Computed values

| crystal | case | theory | remark | bond length Cl-W [Å] | bond length Cl-Ru (to the surface) [Å] | height above the adsorbate-free surface's top heavy atom [Å] |
|---|---|---|---|---|---|---|
| bare Ru(0001) | Cl atom (in Cl3W; bonded to W, and to Ru of the surface; one of 2 alike) of reacted WCl5 (split into Cl3W (on Ru) and 2 × Cl (on Ru)), coverage 0.99 per nm² | r2SCAN+rVV10 | other products may be lower | 2.43 | 2.44 | 2.4 |